[DFT (PBEsol)] NiAgCu₂ intermetallic [R-3m, #166], (11-20) face, 5.2 Å slab: work function φ = 4.4 eV
[DFT (PBEsol)] ZrPdAg intermetallic [I4mm, #107], (110) face, 12.3 Å slab: work function φ = 4.3 eV
[mBEEF] BaPdSbO6 [P312], (11-20) surface, 7.9 Å film: work function φ = 7.0 eV
[DFT (r2SCAN)] Sc2Zr2N3 [C2/m], (001) surface, 16.3 Å film: work function φ = 3.5 eV
[DFT (r2SCAN)] CoNi₅ intermetallic [Cmmm, #65], (100) face, 10.4 Å slab: work function φ = 4.8 eV
[r²SCAN+SOC] YPt₃As (yttrium platinum arsenide) [I4mm, #107], (100) face, 4.0 Å slab: work function φ = 3.9 eV
[DFT (r2SCAN)] NiAuSn₄ intermetallic [P2₁/c, #14], (001) face, 13.2 Å slab: work function φ = 4.4 eV
[DFT (r2SCAN)] Zr₃PtPd₂Al₃ intermetallic [P-62m, #189], (10-10) face, 11.9 Å slab: work function φ = 3.6 eV
[DFT (r2SCAN)] Ca3RhCu [Pmmn], (001) surface, 6.5 Å film: work function φ = 3.3 eV
[DFT (r2SCAN)] monoclinic NiCo₂Se₄(001) surface, 5.3 Å slab: work function φ = 5.1 eV
[DFT (PBEsol)] Fe₃PtNi₃ intermetallic [I4mm, #107], (100) face, 5.1 Å slab (remark: doubtful: the cells may differ in a second way, such as a distortion that only some of them made, so their differences needn't come from the stated change): work function φ = 4.6 eV
[r²SCAN+rVV10] ordered Zr₀.₂₅Ti₀.₇₅Te₂, neutral tellurium vacancy (next to 2 Ti and 1 Zr) in a sheet, supercell size: 36 atoms: work function φ = 4.8 eV